First-principles data

Zr3PdPt2ZnGa2 (Amm2) by DFT-r2SCAN -> volume-normalized absorption cross section of a small nanosphere in water (400–700 nm) 12 μm²/μm³, volume-normalized absorption cross section of a small nanosphere in water (700–1350 nm) 4.2 μm²/μm³
Ca3Pd4Al4 (Immm) by DFT-r2SCAN -> calcium 3d density of states at the Fermi energy per eV per calcium atom 0.29, palladium 4d density of states at the Fermi energy per eV per palladium atom 0.16, aluminum 3p density of states at the Fermi energy per eV per aluminum atom 0.53
Y2Ir2Sn (C2/c) by DFT-r2SCAN -> maximum ρλ over the transport axes 29.3 ×10⁻¹⁶ Ω m²
C8H12I2Se (C2/c) by r2SCAN+rVV10 -> mean net atomic charge of C from Bader analysis -0.05 e, mean net atomic charge of H from Bader analysis 0.04 e, mean net atomic charge of Se from Bader analysis 0.12 e, mean net atomic charge of I from Bader analysis -0.08 e
Ca8AgIn2 (C2/m) by DFT-r2SCAN -> 44 component of the elastic stiffness tensor in Voigt notation 24.2 GPa, 55 component of the elastic stiffness tensor in Voigt notation 10.1 GPa, 66 component of the elastic stiffness tensor in Voigt notation 20.6 GPa, 15 component of the elastic stiffness tensor in Voigt notation -3.6 GPa, 25 component of the elastic stiffness tensor in Voigt notation 1.4 GPa, 35 component of the elastic stiffness tensor in Voigt notation -1.1 GPa
LaIrGeSi2 (I4mm) by DFT-r2SCAN -> per-atom electron population of the occupied Ge(4s) states 1.3, centre of gravity of the occupied Ge 4s states with respect to the Fermi energy -8.90 eV, per-atom electron population of the occupied Ge(4p) states 2.7, centre of gravity of the occupied Ge 4p states with respect to the Fermi energy -3.58 eV, per-atom electron population of the occupied Si(3p) states 2.5, centre of gravity of the occupied Si 3p states with respect to the Fermi energy -4.07 eV
ZrTi3 (Pmmn) by DFT-r2SCAN -> L* value 82, colour parameter a* 0.00, b* (CIELAB color) 1, chroma in the CIE L*a*b* colour space 1
Rh2TaIn (P4/mmm) by DFT-r2SCAN -> ΔEf -0.54 eV per atom
RuAl8 (I4/mmm) by DFT-r2SCAN -> ruthenium 4d density of states at the Fermi energy per eV per ruthenium atom 0.64, aluminum 3p density of states at the Fermi energy per eV per aluminum atom 0.26
Sr3Au2Zn3 (Cmcm) by DFT-r2SCAN -> nearest-neighbour Zn–Zn distance 2.55 angstrom, NN Au–Zn separation 2.63 angstrom, NN Sr–Zn separation 3.26 angstrom, NN Sr–Au separation 3.27 angstrom
Sc5In (Cm) by DFT-r2SCAN -> maximum ρλ over the transport axes 105 ×10⁻¹⁶ Ω m²
C32H22Cd2N6O14 (P-1) by DFT-HSE06 -> calculated band gap 3.38 eV